Calculated properties

When Ag2WTe4 (silver tungsten telluride) (No. 121) is calculated with PET-OMat-S (machine-learned potential) (remark: doubtful: it includes the strain energy of another functional's geometry), the E_form is 0.00 eV atom⁻¹.
When SrCdZn2Sn (Imm2) is calculated with N12, the E_form is -0.21 eV atom⁻¹.
We ran DFT (r2SCAN) on MoAsP (No. 12) and found that its E_form is -0.35 eV atom⁻¹.
We ran DFT (r2SCAN) on Mg2CdHg2Te5 (magnesium cadmium mercury telluride) (No. 160) and found that its E_form is -0.61 eV atom⁻¹.
We ran PET-OMAD-S (machine-learned potential) on SrPtSi3 (strontium platinum silicide) (No. 107) and found that its E_form is -0.73 eV atom⁻¹.
When HgCd3Se4 (mercury cadmium selenide) (No. 215) is calculated with hybrid DFT (HSE06), the E_form is -0.65 eV atom⁻¹.
When CaYZn2Ga4 intermetallic (No. 38) is calculated with DFT (PBEsol), the E_form is -0.45 eV atom⁻¹.
We ran SevenNet-0 (machine-learned potential) on LaCu2AsP (I4mm) (remark: doubtful: it relaxed to a cell whose proportions differ from the given one's by over 8%) and found that its E_form is -0.75 eV atom⁻¹.
We ran DFT (PBEsol) on LaRuSi (P4/nmm) and found that its E_form is -0.80 eV atom⁻¹.
When V6CN5 (No. 164) is calculated with DFT (r2SCAN), the E_form is -1.06 eV atom⁻¹.
We ran MACE-MPA-0+D3(BJ) (machine-learned potential) on La4C4S3O (No. 8) and found that its E_form is -1.33 eV atom⁻¹.
We ran rev-vdW-DF2 on ZrCuGe2 (P4/nmm) and found that its E_form is -0.48 eV atom⁻¹.
We ran hybrid DFT (HSE06) on Rh2Cu3 (I4/mmm) (remark: doubtful) and found that its E_form is 0.06 eV atom⁻¹.
When PbBi2HfO6 (R3) is calculated with DFT (r2SCAN), the E_form is -1.93 eV atom⁻¹.
We ran hybrid DFT (HSE06) on LaMgGa2Al (I-4m2) and found that its E_form is -0.55 eV atom⁻¹.
We ran DFT (r2SCAN) on Ca3ZnAl3Sn2 (P-62m) and found that its E_form is -0.46 eV atom⁻¹.
We ran vdW-DF3-opt1 on HfPt3S3Se5 (No. 6) and found that its E_form is -0.65 eV atom⁻¹.
We ran WC on GeSi3C3Sn (Cm) (remark: doubtful: it includes the strain energy of another functional's geometry) and found that its E_form is 0.29 eV atom⁻¹.
When Ti3Ir2PdGaAl2 (No. 38) is calculated with DFT (PBEsol), the E_form is -0.81 eV atom⁻¹.
When Si6C3SnGe2 (No. 42) is calculated with DFT (PBEsol), the E_form is 0.37 eV atom⁻¹.
When Na2ScO6Cl (No. 148) is calculated with SOGGA, the E_form is -1.13 eV atom⁻¹.
We ran PET-OMat-S (machine-learned potential) on La2Mn3CoGe4 (lanthanum manganese cobalt germanide) (No. 21) and found that its E_form is -0.50 eV atom⁻¹.
When TiAg3 intermetallic (No. 194) is calculated with DFT (r2SCAN), the E_form is 0.14 eV atom⁻¹.
When Sr4ZnAu (P4/mmm) is calculated with DFT (LDA), the E_form is -0.24 eV atom⁻¹.